NaS2Sb, (001)-oriented film, ~11 Å thick, outermost Na replaced by Ag by HSEsol → theoretical direct band gap 0.798 eV